DFT results

With HSE06 on r2SCAN geometries, we obtain for a Zn atom (bonded to 3 O; to 4 O without the defect; 2.31 Å from the defect) at an O vacancy holding one H (charge -1; as H on metal; the missing O was bonded to 1 In and 3 Zn; nearest metals Zn at 1.7 Å, In at 2.0 Å, Zn at 2.3 Å, Zn at 3.1 Å and Zn at 3.2 Å) in low-density a-InGaZnO₄ (ρ = 4.75 g/cm³) (remark: such values missed their lab check; a learned potential made the glass; it may ionize in a larger cell; metals trap two of the electrons, and in HSE06 such forms are almost never as stable as charge +1; the sign means little, as η is near 1) a quadrupole coupling C_Q of ⁶⁷Zn of -43.5 MHz.